DFT results

Formula & Case & Method & Remark & Result \\
\hline
amorphous Ga-Zn oxide (Ga:Zn = 5:1) & O atom (neighbours Ga at 1.80 Å (which has 4 O), Ga at 1.86 Å (4 O), Zn at 1.99 Å (4 O)), defect-free, quenched sample 3, 1 eV broadening, energy scale calibrated to ZnO's measured peak & r2SCAN with a full core hole & not checked against measurements; a learned potential made the glass & O K-edge absorption cross section at the 1st of 2 peaks 0.97 Mb; peak absorption cross section at the oxygen K edge (2nd peak out of 2) 0.97 Mb \\
amorphous InGaZnO_x (In/Ga/Zn molar ratio 1/4/1) & O atom (neighbours Ga at 1.84 Å (which has 4 O), Ga at 1.87 Å (4 O), Ga at 2.04 Å (6 O)), quenched, defect-free, sample ID 3, 1 eV broadening applied, energy calibrant: measured ZnO peak & LAK with a full core hole on r2SCAN geometries & not checked against measurements; a learned potential made the glass & O K-edge absorption cross section at the 1st of 2 peaks 1.32 Mb; peak absorption cross section at the oxygen K edge (2nd peak out of 2) 0.77 Mb \\
amorphous gallium-zinc oxide (1:5 Ga:Zn) & O atom (neighbours Zn at 1.93 Å (which has 4 O), Zn at 1.98 Å (4 O), Zn at 1.99 Å (3 O), Zn at 2.23 Å (4 O); 3.94 Å from the defect) at an O vacancy (charge +2; the missing O was bonded to 4 Zn; nearest metals Zn at 2.0 Å, Zn at 2.2 Å, Zn at 2.6 Å, Zn at 2.9 Å and Zn at 3.3 Å), broadening of 1 eV, energy axis shifted so the ZnO peak matches experiment & LAK with a full core hole on r2SCAN geometries & not checked against measurements; a learned potential made the glass & O K-edge absorption cross section at the 1st of 6 peaks 1.10 Mb; peak absorption cross section at the oxygen K edge (2nd peak out of 6) 0.65 Mb; σ$_{peak}$ (O K-edge XAS, peak 3 of 6) 0.61 Mb; O K-edge NEXAFS peak height (absolute cross section, 4th of 6 peaks) 0.48 Mb; O K-edge NEXAFS peak height (absolute cross section, 5th of 6 peaks) 0.52 Mb; O K-edge NEXAFS peak height (absolute cross section, 6th of 6 peaks) 0.48 Mb \\
non-crystalline InGaZnO$_{4}$ formed by cooling at 270 kelvin per picosecond & O atom (neighbours Zn at 1.96 Å (which has 4 O), In at 2.03 Å (5 O), In at 2.13 Å (6 O)), quenched, defect-free, sample ID 6, 1 eV broadening applied, energy calibrant: measured ZnO peak & r2SCAN with a full core hole & not checked against measurements; a learned potential made the glass & O K-edge absorption cross section at the 1st of 3 peaks 0.67 Mb; peak absorption cross section at the oxygen K edge (2nd peak out of 3) 0.75 Mb; σ$_{peak}$ (O K-edge XAS, peak 3 of 3) 0.92 Mb \\
amorphous In-Ga-Zn oxide (In:Ga:Zn = 2:1:3) & O atom (neighbours Ga at 1.93 Å (which has 4 O), Zn at 1.95 Å (4 O), Zn at 2.07 Å (4 O), In at 2.38 Å (6 O)), defect-free, quenched sample 6, rearranged to a lower form, 1 eV broadening, energy scale calibrated to ZnO's measured peak & r2SCAN with a full core hole & not checked against measurements; a learned potential made the glass & O K-edge absorption cross section at the 1st of 4 peaks 1.46 Mb; peak absorption cross section at the oxygen K edge (2nd peak out of 4) 0.79 Mb; σ$_{peak}$ (O K-edge XAS, peak 3 of 4) 0.35 Mb; O K-edge NEXAFS peak height (absolute cross section, 4th of 4 peaks) 0.36 Mb \\
amorphous indium-zinc oxide (5:1 In:Zn) & O atom (neighbours In at 2.12 Å (which has 6 O), In at 2.19 Å (5 O), In at 2.27 Å (6 O)), quenched, defect-free, sample ID 4, 1 eV broadening applied, energy calibrant: measured ZnO peak & r2SCAN with a full core hole & not checked against measurements; a learned potential made the glass & O K-edge absorption cross section at the 1st of 2 peaks 0.92 Mb; peak absorption cross section at the oxygen K edge (2nd peak out of 2) 1.02 Mb \\
amorphous indium-gallium oxide (2:1 In:Ga) & O atom (neighbours Ga at 1.81 Å (which has 4 O), Ga at 1.96 Å (5 O), In at 2.08 Å (6 O)), quenched, defect-free, sample ID 1, 1 eV broadening applied, energy calibrant: measured ZnO peak & r2SCAN with a full core hole & not checked against measurements; a learned potential made the glass & O K-edge absorption cross section at the 1st of 2 peaks 1.06 Mb; peak absorption cross section at the oxygen K edge (2nd peak out of 2) 0.90 Mb \\
amorphous indium-gallium oxide (1:2 In:Ga) & O atom (neighbours Ga at 1.87 Å (which has 4 O), Ga at 1.88 Å (4 O), Ga at 1.97 Å (4 O)), quenched, defect-free, sample ID 8, 1 eV broadening applied, energy calibrant: measured ZnO peak & r2SCAN with half a core hole & not checked against measurements; a learned potential made the glass & O K-edge absorption cross section at the 1st of 2 peaks 1.62 Mb; peak absorption cross section at the oxygen K edge (2nd peak out of 2) 0.47 Mb \\
amorphous InGaZnO_x (In/Ga/Zn molar ratio 1/3/6) & O atom (of a hydroxyl; neighbours Zn at 1.99 Å (which has 4 O), Zn at 2.01 Å (4 O), Zn at 2.04 Å (4 O); H at 0.971 Å; 0.97 Å from the defect) at interstitial H (charge +1; as a hydroxyl; nearest metals Zn at 2.5 Å, Zn at 2.5 Å, Zn at 2.6 Å, Ga at 3.1 Å and In at 3.6 Å), broadening of 1 eV, energy axis shifted so the ZnO peak matches experiment & LAK with a full core hole on r2SCAN geometries & not checked against measurements; a learned potential made the glass; includes a lasting rearrangement of the glass & O K-edge absorption cross section at the 1st of 3 peaks 1.20 Mb; peak absorption cross section at the oxygen K edge (2nd peak out of 3) 1.19 Mb; σ$_{peak}$ (O K-edge XAS, peak 3 of 3) 0.44 Mb \\
amorphous In-Ga oxide (In:Ga = 1:5) & mean spectrum of 8 random O atoms, defect-free, quenched sample 1, 1 eV broadening, energy scale calibrated to ZnO's measured peak & r2SCAN with half a core hole & not checked against measurements; a learned potential made the glass & O K-edge absorption cross section at the 1st of 2 peaks 1.05 Mb; peak absorption cross section at the oxygen K edge (2nd peak out of 2) 0.90 Mb \\
amorphous indium-zinc oxide (2:1 In:Zn) & O atom (neighbours In at 2.12 Å (which has 5 O), In at 2.18 Å (6 O), In at 2.22 Å (5 O), In at 2.23 Å (6 O); 2.38 Å from the defect) at an O vacancy (charge +2; the missing O was bonded to 3 In and 1 Zn; nearest metals Zn at 1.9 Å, In at 2.1 Å, In at 2.4 Å, In at 2.9 Å and In at 3.3 Å), broadening of 1 eV, energy axis shifted so the ZnO peak matches experiment & LAK with a full core hole on r2SCAN geometries & not checked against measurements; a learned potential made the glass; includes a lasting rearrangement of the glass & O K-edge absorption cross section at the 1st of 3 peaks 1.05 Mb; peak absorption cross section at the oxygen K edge (2nd peak out of 3) 0.63 Mb; σ$_{peak}$ (O K-edge XAS, peak 3 of 3) 0.74 Mb \\
amorphous gallium-zinc oxide (1:1 Ga:Zn) & O atom (of a hydroxyl; neighbours Ga at 1.86 Å (which has 4 O), Zn at 2.02 Å (4 O); H at 0.986 Å; 0.99 Å from the defect) at interstitial H (charge +1; as a hydroxyl; nearest metals Ga at 2.3 Å, Ga at 2.3 Å, Zn at 2.4 Å, Ga at 2.7 Å and Zn at 3.0 Å), broadening of 1 eV, energy axis shifted so the ZnO peak matches experiment & r2SCAN with a full core hole & not checked against measurements; a learned potential made the glass; includes a lasting rearrangement of the glass & O K-edge absorption cross section at the 1st of 2 peaks 1.23 Mb; peak absorption cross section at the oxygen K edge (2nd peak out of 2) 1.43 Mb \\
amorphous InGaZnO_x (In/Ga/Zn molar ratio 2/2/1) & O atom (neighbours Ga at 1.85 Å (which has 4 O), Ga at 1.96 Å (5 O), In at 2.09 Å (6 O)), quenched, defect-free, sample ID 6, 1 eV broadening applied, energy calibrant: measured ZnO peak & r2SCAN with a full core hole & not checked against measurements; a learned potential made the glass & O K-edge absorption cross section at the 1st of 4 peaks 1.15 Mb; peak absorption cross section at the oxygen K edge (2nd peak out of 4) 0.86 Mb; σ$_{peak}$ (O K-edge XAS, peak 3 of 4) 0.68 Mb; O K-edge NEXAFS peak height (absolute cross section, 4th of 4 peaks) 0.40 Mb \\